DFT results

Task: estimate the r²SCAN result for In₆LiZr (space group P4/mmm, No. 123).
Answer: ρ_calc 7.304 g cm⁻³, mean distance to the closest neighbouring atom 3.144 Å, lattice parameter a 6.351 Å, lattice constant c 4.436 Å and average nearest-neighbor distance at the 12-coordinate Li site 3.148 Å

Q: What does MACE-MPA-0 (machine-learned potential) give for CoMo₃ (space group Cmmm, No. 65)?
A: The softest optical mode frequency at q = 0 (negative if unstable) is 95.37 1/cm.

Q: What does PET-MAD-S 1.6 (machine-learned potential) give for GaIn₃SSe₂Te (space group Pm, No. 6)?
A: The incompressibility is 26 GPa.

Q: What does r²SCAN give for AuSiY (space group P6̄m2, No. 187) (remark: doubtful: it relaxed to a cell whose proportions differ from the given one's by over 8%)?
A: The elastic stiffness coefficient c13 is 74.26 GPa, the elastic stiffness coefficient c33 is 102.8 GPa, the elastic stiffness coefficient c44 is 53.30 GPa, the direction-averaged Drude plasma frequency is 4.551 eV, the ab-plane unscreened plasma frequency is 4.583 eV and the ωp ∥ c is 4.488 eV.